Crystal, Symmetry, Case, Theory, Remark, Result, experiment
HgAu2Pt, "Cmm2, No. 35", -, PBEsol, -, density of states within about 0.4 eV of the Fermi level 0.329 states/eV per atom; highest zone-centre vibration of the computed cell 155.5 cm⁻¹, -
TaAlBa2O6, "Fm-3m, No. 225", pressure: 2 GPa, r2SCAN, -, lattice constant a 7.945 Å; density 7.663 g/cm³; mean distance to the nearest neighbour 2.139 Å; shortest distance from Ba to its first shell of neighbours 2.809 Å; longest distance from Ba to its first shell of neighbours 2.809 Å; change in volume -1.087 %, -
CuAgZr2, "P4/mmm, No. 123", -, r2SCAN+SOC, -, formation energy -0.04 eV/atom, -
Rb6Cl2I3Br, "C2, No. 5", -, r2SCAN, -, mean electronic relative permittivity 2.492; long-wavelength refractive index (mean over directions) 1.579, -
Ti4WRu3, I4/mmm, -, LDA+SOC, -, density of states within about 0.2 eV of the Fermi level 0.748 states/eV per atom, -
Zr2TaRh, P4/mmm, -, HSE06, -, lowest optical phonon at the zone centre (negative if imaginary) 115.7 cm⁻¹, -
BaMgTe2, R3m, -, HSE06, doubtful: it includes the strain energy of another functional's geometry, formation energy -1.41 eV/atom, -
Al3Ga2O8, "C2/m, No. 12", -, MACE-MPA-0 (machine-learned potential), -, formation energy -2.54 eV/atom, -
SrNiAgZn, R3m, -, MACE-MPA-0 (machine-learned potential), -, bulk modulus 45 GPa, -
ordered AuCd0.5Zn0.5, "P4/mmm, No. 123", -, MACE-MPA-0 (machine-learned potential), -, volume 17.8 Å³/atom, -
SrLi2SiS4, "I-42m, No. 121", -, PBEsol, -, mean electron effective mass 0.44 m_e, -
Cu3Te2, "P4mm, No. 99", cell parameters taken from Ag3Te2, AM05, "doubtful: a control may not isolate what it is meant to, or may not be quite as described", density of states within about 0.2 eV of the Fermi level 0.469 states/eV per atom, -
Ni2BiPTe2, Pm, -, rVV10, -, volume 22.8 Å³/atom, -
Pb4S3Te, Cmmm, -, LDA, -, formation energy -0.52 eV/atom, -
Ni6VTiSc4, "C2/m, No. 12", pressure: 10 GPa, HISS, -, density of states within about 0.4 eV of the Fermi level 0.380 states/eV per atom, -
VTiS4, "P2/m, No. 10", -, r2SCAN+D3(BJ), -, formation energy -1.33 eV/atom, -
ordered PbS0.5Te0.5, "I-42d, No. 122", -, r2SCAN, without LO-TO splitting, highest zone-center phonon frequency 184 cm-1, -
BiNiIn2AgSb, "C2, No. 5", -, LDA, -, density of states within about 0.2 eV of the Fermi level 0.490 states/eV per atom, -
CuLi4NCl2, "Immm, No. 71", -, r2SCAN, -, lattice constant a 3.618 Å; lattice constant b 5.924 Å; lattice constant c 11.62 Å; density 2.349 g/cm³; mean distance to the nearest neighbour 2.078 Å, -
ordered Mg0.25Zn0.75S0.5Se0.5, "R3m, No. 160", "+1% [0001] uniaxial strain, lateral dimensions fixed", r2SCAN, -, mean distance to the nearest neighbour 2.411 Å; shortest distance from S to its first shell of neighbours 2.344 Å; longest distance from S to its first shell of neighbours 2.469 Å, -
Sn3Zr2S4Se6, "P3m1, No. 156", -, PET-OMat-S+D3(BJ) (machine-learned potential), -, shear modulus (Hill average) 20.98 GPa; Young's modulus (Hill average) 52.70 GPa; elastic constant C11 112.0 GPa; elastic constant C12 28.96 GPa; elastic constant C13 15.95 GPa; elastic constant C33 34.33 GPa, -
NiRh2ScB, "P4/mmm, No. 123", "(110) biaxial strain, ε = -1.5%", PBEsol, -, lowest optical phonon at the zone centre (negative if imaginary) 87.05 cm⁻¹, -
Ni2In-type Mg2Si, -, -, PBEsol+D3, -, formation energy 0.07 eV/atom, "Mg2Si (cubic, Fm-3m): formation enthalpy -63.59 kJ/mol"
Al4CdSb4Te, "R3m, No. 160", -, r2SCAN, -, computed band gap 1.57 eV, -